{"compound": "Nb2Ru6B(111)", "space_group": "Fm-3m, cubic", "system": "4.5 Å thick layer", "method": "PBEsol", "surface formation energy [J m-2]": 2.91}